{"formula": "Ti at the Σ5 (210)[001] symmetric tilt grain boundary in fcc Cu", "case": "segregant areal density 1.17 nm^-2", "xc": "RPBE", "remark": "the same calculation in r2SCAN missed its lab check", "min. E_seg, E(most stable segregation site) − E(most stable site in bulk Cu) [eV]": -0.29}